{"compound": "paraguanajuatite (Bi2Se3)", "system": "2D sheet, N = 2 layers", "method": "r2SCAN", "conduction band minimum below the vacuum level [eV]": 5.01}
{"compound": "Ga2InSe2S", "system": "2D sheet", "method": "r2SCAN", "conduction band minimum below the vacuum level [eV]": 3.85}
{"compound": "rhombohedral Sb", "space_group": "R-3m", "system": "(0001) surface, 3.7 Å film", "method": "PBE", "conduction band minimum below the vacuum level [eV]": 4.14}
{"compound": "ordered W0.5Mo0.5STe", "space_group": "Cm", "system": "2D sheet, N = 3 layers", "method": "HSE06@PBE", "conduction band minimum below the vacuum level [eV]": 3.57}
{"compound": "Bi3SbTe6", "system": "neutral Sb-on-Bi antisite (site 2 of 3) in a sheet, 20-atom cell", "method": "PBEsol", "conduction band minimum below the vacuum level [eV]": 4.61}
{"compound": "InSc2Y3N6", "system": "(010) surface slab, ~7 Å slab cut parallel to the {110} planes of the tetragonal parent structure", "method": "PBE", "conduction band minimum below the vacuum level [eV]": 2.51}
{"compound": "α-Al2O3", "space_group": "R-3c", "system": "(10-11) surface, 6.0 Å film", "observed": "Al2O3 (amorphous): electron affinity = 3 eV", "method": "PBE", "conduction band minimum below the vacuum level [eV]": 3.21}
{"compound": "GaAl2As3", "space_group": "Imm2", "system": "(010) surface, 12.2 Å slab", "method": "r2SCAN", "conduction band minimum below the vacuum level [eV]": 4.07}
{"compound": "wurtzite SiGe", "space_group": "P63mc", "system": "(11-20) surface, 11.9 Å film, hydrogen-capped", "method": "HSE06@PBE", "conduction band minimum below the vacuum level [eV]": 3.02}
{"compound": "ZnBeO2", "space_group": "I-42d", "system": "(110) surface, 4.6 Å slab", "method": "PBEsol", "conduction band minimum below the vacuum level [eV]": 3.62}
{"compound": "LuCsS2", "space_group": "R-3m", "system": "(11-20) surface, 7.9 Å slab", "method": "r2SCAN", "conduction band minimum below the vacuum level [eV]": 1.53}
{"compound": "PbS", "space_group": "P63mc", "system": "(10-10) surface, 10.7 Å slab", "observed": "PbS (Fm-3m): electron affinity = 4.6 eV (300 K)", "method": "HSE06", "conduction band minimum below the vacuum level [eV]": 3.94}
{"compound": "ordered Sn0.5Ge0.5", "space_group": "R-3m", "system": "(11-20) surface, H-capped slab of thickness 8.8 Å", "method": "PBE", "conduction band minimum below the vacuum level [eV]": 4.29}
{"compound": "cubic Rb2S", "system": "(111) surface, 9.0 Å slab", "method": "HSE06@PBE", "conduction band minimum below the vacuum level [eV]": 1.03}
{"compound": "In3P2As", "space_group": "Imm2", "system": "(010) surface, 12.8 Å slab", "method": "RPBE", "conduction band minimum below the vacuum level [eV]": 4.13}
{"compound": "ordered SnPtSe2.5S1.5", "system": "2D sheet", "method": "HSE06", "remark": "doubtful", "conduction band minimum below the vacuum level [eV]": 4.48}
{"compound": "Janus SnSSe", "space_group": "P3m1", "system": "sheet, 3 layers", "method": "HSE06", "remark": "doubtful", "conduction band minimum below the vacuum level [eV]": 5.57}
{"compound": "Au2Sc3CsTe6", "space_group": "C2/m", "system": "(110) surface, 4.0 Å slab", "method": "optB88-vdW", "conduction band minimum below the vacuum level [eV]": 4.28}
{"compound": "ScIn2N3", "space_group": "Cmc21", "system": "(100) surface, 5.3 Å film", "method": "r2SCAN", "conduction band minimum below the vacuum level [eV]": 4.20}
{"compound": "CdZn4Se5", "space_group": "I-4m2", "system": "(100) surface, 4.1 Å film", "method": "PBE", "conduction band minimum below the vacuum level [eV]": 3.58}
{"compound": "InGaSe2", "space_group": "P-3m1", "system": "sheet, 1 layer", "method": "LDA", "remark": "doubtful", "conduction band minimum below the vacuum level [eV]": 4.82}
{"compound": "VAlO4", "space_group": "I-4m2", "system": "(100) surface, 7.4 Å slab", "method": "SCAN", "conduction band minimum below the vacuum level [eV]": 6.81}
{"compound": "BiSbSeTe2", "space_group": "R3m", "system": "sheet, 3 layers", "method": "PBE+D4", "remark": "doubtful", "conduction band minimum below the vacuum level [eV]": 4.63}
{"compound": "tetragonal ZrO2", "system": "(100) surface, 7.2 Å slab", "observed": "ZrO2 (phase not stated): electron affinity = 2.07 eV", "method": "PBE0@PBE", "conduction band minimum below the vacuum level [eV]": 1.45}
{"compound": "TaSrNO2", "space_group": "Pmc21", "system": "(010) surface, 23.0 Å slab", "method": "PBE", "conduction band minimum below the vacuum level [eV]": 4.15}
{"compound": "zinc-blende InN", "system": "(110) surface, 5.3 Å slab", "observed": "InN (P63mc): electron affinity = 5.7 eV", "method": "PBE", "conduction band minimum below the vacuum level [eV]": 4.51}
{"compound": "SrCl2", "system": "(010) surface slab, approximately 13 Å thick", "method": "PBE", "conduction band minimum below the vacuum level [eV]": 2.71}
{"compound": "SiHfO4", "space_group": "P4/nbm", "system": "(100) surface, 5.0 Å film", "method": "HSE06@PBE", "conduction band minimum below the vacuum level [eV]": 2.41}
{"compound": "β-Ag2Se", "system": "(001) surface, 7.7 Å slab", "method": "PBE", "conduction band minimum below the vacuum level [eV]": 4.58}
{"compound": "CrCS", "space_group": "Pmn21", "system": "(100) surface, 4.3 Å film", "method": "PBEsol", "remark": "doubtful", "conduction band minimum below the vacuum level [eV]": 4.98}
{"compound": "thortveitite-type In2Ge2O7", "system": "(110) surface, 10.6 Å slab", "method": "PBE", "conduction band minimum below the vacuum level [eV]": 5.86}
{"compound": "Si2AsP", "system": "neutral As-on-P antisite (site 1 of 3) in a sheet, 36-atom cell", "method": "HSE03", "remark": "doubtful", "conduction band minimum below the vacuum level [eV]": 3.64}